Within ωB97M-V//ωB97X-D3(BJ), the dissociation of an isolated PH<sub>2</sub>Br molecule into PH<sub>2</sub> and Br⁻ upon capture of a free electron (remark: not checked against measurements) is found to have a thermodynamic energy threshold E<sub>thr</sub> at 0 K of -0.52 eV.
Within r2SCAN meta-GGA, an O atom (bonded to 2 In and 2 Zn; 3.13 Å from the defect) at an O vacancy holding one H (charge +1; as H on metal; the missing O was bonded to 1 In, 1 Ga and 1 Zn; nearest metals Ga at 1.5 Å, Zn at 2.4 Å, In at 3.3 Å, Zn at 3.4 Å and Zn at 3.4 Å) in reduced-density amorphous InGaZnO<sub>4</sub> (ρ = 5.24 g cm⁻³) (remark: such values missed their lab check; a learned potential made the glass) is found to have an oxygen-17 quadrupolar coupling C_Q of 2.92 MHz and a η<sub>Q</sub> of 0.83.
Within r2SCAN meta-GGA, an In atom (bonded to 6 O; 3.80 Å from the defect) at interstitial H (charge +1; as a hydroxyl; nearest metals Zn at 2.5 Å, In at 2.7 Å, In at 2.8 Å, In at 3.2 Å and In at 3.2 Å) in a-InGaZnO (In:Ga:Zn = 2:1:1) (remark: such values missed their lab check, which had only other elements; a learned potential made the glass) is found to have a QCC C_Q for In-115 of -240 MHz and a η<sub>Q</sub> of 0.41.
An O atom (neighbours Zn at 2.02 Å (which has 4 O), Zn at 2.11 Å (3 O), In at 2.21 Å (5 O), In at 2.29 Å (5 O); 2.33 Å from the defect) at an O vacancy (charge +1; the missing O was bonded to 1 In and 3 Zn; nearest metals Zn at 1.7 Å, Zn at 2.3 Å, Zn at 2.4 Å, In at 2.6 Å and Zn at 3.3 Å) in amorphous indium zinc oxide with an atomic In:Zn ratio of 1:5 was studied in r2SCAN meta-GGA (remark: not checked against measurements; a learned potential made the glass; this form is never the stable one in HSE06), where its ¹⁷O Fermi contact term equals -84.0 MHz, its smallest-magnitude principal value of the ¹⁷O hyperfine tensor equals -67.0 MHz, its principal value of A(¹⁷O) with the second-largest magnitude equals -68.0 MHz and its largest-magnitude principal component of the oxygen-17 hyperfine interaction equals -117 MHz.
Within harmonic transition-state theory on rev-vdW-DF2, the reaction CH3CHCHC* → CH3CCHC* + H* on Ni/Si-terminated NiSi(010) (axes b < a < c) (remark: this method missed its lab check on barriers) is found to have a log10 k<sub>fwd</sub> (s⁻¹) at 200 °C of 0.9, a log10 k<sub>fwd</sub> (s⁻¹) at 300 °C of 3.0, a log10 k<sub>fwd</sub> (s⁻¹) at 400 °C of 4.5 and a log10(k<sub>rev</sub>/s⁻¹) at 300 °C, per site at unit coverages of 2.9.
the pre-reactive complex in the gas-phase reaction of Mo(CO)5 with B(OH)(OSiH3)2 to give MoH(OB(OSiH3)2)(CO)5 (singlet; second reactant: a molecular model of boron's hydroxyl; surface modeled: silica) was studied in ωB97X-D3(BJ), where its entropy relative to the separated reactants at 298 K and 1 bar equals -177.7 J/(mol K) and its Hirshfeld charge of the first reactant fragment equals -0.09 e.
the Si-terminated fluorite CoSi2(111) / CsCl-type RhAl(110) junction (listed from the bottom up, strained by up to 2%, each crystal's close-packed rows turned from the last one's by 9°) was studied in PBEsol + Landauer transport (remark: the same calculation in r2SCAN missed its lab check on sharp joins of pure metals; an idealized interface), where its specific resistance equals 3.73 fΩ m², its average reflection probability for electrons incident from the lower CoSi<sub>2</sub> equals 77.9 %, its ⟨R⟩ from the top RhAl side equals 58.0 % and its area-normalized Landauer conductance equals 0.1819 ×10¹⁵ S/m².
*BH<sub>3</sub> → *BH<sub>2</sub> + *H over Ru(10-15) was studied in r2SCAN+rVV10//rev-vdW-DF2 (remark: the same calculation in rev-vdW-DF2 missed its lab check), where its E<sub>TS</sub> − E<sub>IS</sub>, with the adsorbed reactant as initial state equals 0.04 eV and its transition-state energy relative to the gas-phase reactant equals -3.16 eV.
the ionization of [CrO<sub>2</sub>(O<sub>2</sub>)(H<sub>2</sub>O)] in water to its conjugate base [CrO<sub>2</sub>(O<sub>2</sub>)(OH)]⁻ and H⁺ (ligand, in any protonation state: peroxide) was studied in r2SCAN-D4/SMD//B3LYP-D4 with no outer waters and a literature proton hydration energy (remark: the same calculation in ωB97M-V/SMD missed its lab check; the method's mean absolute error on like measurements is 4.0 log units), where its acid dissociation exponent at 25 °C equals -4.3.
Within LDA on r2SCAN geometries, slip by 1/2[1-10] on the (111) plane in SZn (F-43m) (on the shuffle plane, 3% out-of-plane stretch, constant-stress work term included) (remark: not checked against measurements) is found to have an unstable stacking fault energy γ<sub>usf</sub> with in-plane relaxation also allowed of 912 mJ/m².
The removal of one surface atom as CuF2(g) on initially bare Cu(111), after adsorbing 9.1 F per nm² (0.66 nm² cell) was studied in rev-vdW-DF2//r2SCAN+rVV10 (remark: not checked against measurements; an upper bound), where its removal energy at the easiest site found, with any ligands taken from the surface equals 3.13 eV.
Within r2SCAN meta-GGA, an O atom (bonded to 2 In and 2 Zn; 3.10 Å from the defect) at interstitial H (charge -1; as H on metal; nearest metals Zn at 1.6 Å, Zn at 1.7 Å, In at 2.6 Å, In at 2.7 Å and In at 3.5 Å) in a-InGaZnO (In:Ga:Zn = 3:1:1) (remark: not checked against measurements; a learned potential made the glass; usually not the lowest form at this charge; includes a lasting rearrangement of the glass; without the cell's charged background, about 0.2 eV higher per unit of positive charge; with the core hole its sign may differ) is found to have an O 1s XPS binding energy shift (initial-state approximation) referenced to the mean of all O sites in the defect-free film of 0.26 eV and an initial-state contribution to the O 1s binding energy shift, referenced to the same atom with no defect present of -0.04 eV.
Dichlorodimethylsilane adsorbed on methylated amorphous SiO2 (a model of SiOCH), with 2.8 Si-CH3 and 1.4 OH per nm² (1.45 nm² cell) was studied in rev-vdW-DF2//r2SCAN+rVV10 (remark: not checked against measurements; one patch of a glass that a learned potential made; the slab may have a lower form), where its energy of molecular adsorption, with negative values meaning bound equals -0.57 eV.
Within r2SCAN meta-GGA, an O atom (bonded to 3 Ga; 3.00 Å from the defect) at interstitial H (charge -1; as a hydroxyl; nearest metals Ga at 2.4 Å, Ga at 2.6 Å, Ga at 2.6 Å, Ga at 2.8 Å and Zn at 2.8 Å) in amorphous Ga-Zn oxide (Ga:Zn = 5:1) (remark: such values missed their lab check; a learned potential made the glass; it may ionize in a larger cell; metals trap two of the electrons, and in HSE06 such forms are almost never as stable as charge +1; includes a lasting rearrangement of the glass) is found to have an oxygen-17 quadrupolar coupling C_Q of 4.93 MHz and a η<sub>Q</sub> of 0.88.
the decomposition of Al(N(CH<sub>3</sub>)<sub>2</sub>)2* to Al(N(CH<sub>3</sub>)<sub>2</sub>)* and N(CH<sub>3</sub>)<sub>2</sub>* on the Al/Sc-terminated (111) surface of Al<sub>3</sub>Sc was studied in rev-vdW-DF2 (remark: this method puts whole depositions too far uphill), where its reaction energy at infinite separation of the adsorbed species equals 0.39 eV.
An O atom (bonded to 3 In and 1 Zn; 3.89 Å from the defect) at interstitial H (charge -1; as H on metal; nearest metals Zn at 1.7 Å, In at 2.0 Å, Zn at 2.7 Å, In at 2.8 Å and In at 3.2 Å) in amorphous indium zinc oxide with an atomic In:Zn ratio of 2:1 was studied in LAK on r2SCAN geometries (remark: such values missed their lab check; a learned potential made the glass; usually not the lowest form at this charge), where its oxygen-17 quadrupolar coupling C_Q equals 2.98 MHz.
The point defect Si<sub>i</sub> in O<sub>6</sub>Pb<sub>2</sub>TiZr (R3m) was studied in HSE06 hybrid DFT (remark: a lower state may be missing; the host's gap is unsure; this method missed its lab check), where its charge-state transition level (4+/2+) referenced to the VBM equals 3.03 eV and its charge-state transition level (4+/2+) under the CBM equals 0.90 eV.
O_i in a-In-Ga-O (In:Ga = 1:1) (at a site where it rests at charge 0 as a peroxide ion, with O bonded to In at 2.17 Å, In at 2.19 Å, and O bonded to Ga at 1.96 Å, Ga at 2.20 Å, In at 2.29 Å, Fermi level at the conduction band minimum, against ½O2) was studied in HISS (remark: a learned potential made the glass; not checked against measurements, and a related check on crystals missed; one site in one model), where its charged-state formation energy (q = 0) equals 0.96 eV and its charged-state formation energy (q = -2) equals -1.74 eV.
Within HSE06 hybrid DFT, Co-substituted polar orthorhombic HfO<sub>2</sub> with Co on 9.38% of cation sites and 4.69% of the O sites vacant to compensate it (relaxed lattice parameters and positions (zero stress), one Hf<sub>29</sub>Co<sub>3</sub>O<sub>61</sub> SQS, no configurational averaging) (remark: not checked against measurements) is found to have a calculated band gap (counting any defect levels) of 3.93 eV.
N on Se's site in free-standing monolayer 1T-SnSe2 was studied in r2SCAN+rVV10 (remark: such values missed their lab check), where its charge-state transition level (2+/1+) referenced to the VBM equals -0.65 eV, its charge-state transition level (2+/1+) under the CBM equals 1.76 eV, its defect level ε(+2/+1) with respect to the vacuum level equals -6.99 eV, its charge-state transition level (1+/0) referenced to the VBM equals 0.38 eV, its charge-state transition level (1+/0) under the CBM equals 0.72 eV and its defect level ε(+1/0) with respect to the vacuum level equals -5.96 eV.
Within r2SCAN meta-GGA, Mg on Zn's site next to a vacancy of Zn in wurtzite ZnO (P63mc) (in the lowest form on its migration path) (remark: a rival form or path lies close; not checked against measurements) is found to have a relaxation volume for q = -2, E<sub>F</sub> at the VBM of 0.1 Å3 and an Ω<sub>rel</sub> for q = -2 with E<sub>F</sub> at the conduction-band minimum of -3.2 Å3.
Within r2SCAN+rVV10, the reaction Si-C + HF → Si-F + H-C of one molecule with one Si-C bond in amorphous SiBCN with 8% H (modelled as Si28B24N54C8H10) (at one 2.01 Å bond picked as typical, with the attacked Si bonded to 2 N and 2 C, and the leaving C to 4 Si at angles of 91°, 115° and 117° to the bond) (remark: the glass is a bond-switching model; this glass's gap and easiest reactions may be those of defects; the molecule splits at another bond first) is found to have a zero-point contribution to the energy of reaction (referenced to the isolated molecule and pristine glass) of 0.16 eV.
Within ωB97M-V//r2SCAN+rVV10, the reaction Si2H6(g) → SiH3* + SiH3* (dissociative adsorption; SiH3 goes to the C atom and SiH3 to the Si atom) at an atom of a step's edge and a top atom bonded to it (bare Si and bare C) on otherwise hydrogen-terminated 4H-SiC(000-1) surface with steps one bilayer high (periodic surface cell, 2.62 nm²) (remark: not checked against measurements; other bonds change too; the product isn't quite the equation's) is found to have a reaction energy from separated reactants to product of -1.81 eV.
Within optB88-vdW//rev-vdW-DF2, the heterogeneous reaction MoI<sub>4</sub>(gas) + 2 H<sub>2</sub>(gas) → Mo(solid) + 4 HI(gas) (remark: this method missed its lab check, putting depositions too far uphill) is found to have a reaction energy (electronic) of 1.27 eV, a Δ<sub>r</sub>G at 200 °C, p<sub>i</sub> = 1 bar for every gas of 0.53 eV, a Δ<sub>r</sub>G at 300 °C, p<sub>i</sub> = 1 bar for every gas of 0.40 eV and a Δ<sub>r</sub>G at 400 °C, p<sub>i</sub> = 1 bar for every gas of 0.27 eV.
a vacancy of S in free-standing monolayer MoS2 (2H) under 2% biaxial tension was studied in dielectric-dependent range-separated hybrid r2SCAN (remark: a charge is only barely stable; such values missed their lab check), where its charge-state transition level (1+/0) referenced to the VBM equals 0.05 eV, its charge-state transition level (1+/0) under the CBM equals 2.19 eV and its defect level ε(+1/0) with respect to the vacuum level equals -6.46 eV.
Interstitial Cl in β-Ga2O3 (C2/m) was studied in DD-RSH-CAM (remark: a lower state may be missing; the host's gap may be too wide; this method missed its lab check), where its charge-state transition level (1+/1-) referenced to the VBM equals 3.85 eV and its charge-state transition level (1+/1-) under the CBM equals 1.89 eV.
the formation of AlH<sub>2</sub>* and N(CH<sub>3</sub>)<sub>3</sub>* from AlH<sub>2</sub>(N(CH<sub>3</sub>)<sub>3</sub>)* on the RuAl(100) surface terminated by Al atoms was studied in r2SCAN+rVV10//rev-vdW-DF2 (remark: the same calculation in rev-vdW-DF2 missed its lab check; the barrier may be too low, as DFT didn't follow the whole path), where its E<sub>TS</sub> − E<sub>IS</sub>, with the adsorbed reactant as initial state equals 0.88 eV.
Within PBEsol + Boltzmann transport with a constant relaxation time, HgPPd<sub>5</sub> (P4/mmm) (geometry optimized at the r²SCAN level) (remark: the same calculation in r2SCAN missed its lab check on Hall coefficients for a constant mean free path; the mean Hall coefficient's sign depends on the scattering that is assumed) is found to have a weak-field ordinary Hall coefficient at 295 K with the magnetic field along the a axis of 0.136 ×10⁻¹⁰ m³/C, an ordinary Hall coefficient R<sub>0</sub> in the low-field limit (T = 295 K, H ∥ c, negative for electrons) of -1.85 ×10⁻¹⁰ m³/C and an ordinary Hall effect (OHE) coefficient averaged over orientations at 295 K (weak field, negative for electrons) of -0.527 ×10⁻¹⁰ m³/C.
Within RPBE, Sn segregated at the Σ9 (221)[1-10] symmetric tilt grain boundary in fcc Au (one solute per 0.77 nm² of boundary area) (remark: only its sign in r2SCAN was checked against measurements) is found to have a change in Griffith work of interfacial separation per solute atom (Rice-Wang, negative if embrittling), solute at the energetically preferred site on either fracture surface of -0.46 eV.
Within r2SCAN+rVV10, a single Cu adatom on Rh(111) with both in-plane lattice constants reduced by 1.5% (remark: this method missed its lab check on metal adatoms; the slab's magnetism may be an artefact) is found to have an adsorption energy referenced to the isolated gas-phase atom (negative if bound) of -3.437 eV.
An added N atom (bonded to 1 O at 1.49 Å, 2 Ga at 1.97 Å and 1 In at 2.31 Å; 6.7 Å into the amorphous InGa3Zn2O8 from the interface) at an O vacancy with added N (charge +1; 6.7 Å into the amorphous InGa3Zn2O8 from the interface) in a stack of a-HfO<sub>2</sub> on a-InGa<sub>3</sub>Zn<sub>2</sub>O<sub>8</sub> was studied in HSE06 hybrid DFT (remark: one small model of the interface; includes a wider rearrangement of the stack), where its ground-state IAO charge of N equals -0.51 e.
Within BEEF-vdW on rescaled rev-vdW-DF2 geometries, outward hopping of atomic O at the Ir(111) facet (10.3 O/nm² adlayer (6 per cell), initial state: weakest-bound atom at its most stable site up to 2.15 Å deep, final state: at its most stable surface site, others adsorbed throughout) (remark: not checked against measurements; the saddle leads to a state with a displaced host atom) is found to have an E<sub>a</sub> (overall, without ZPE) of 0.20 eV.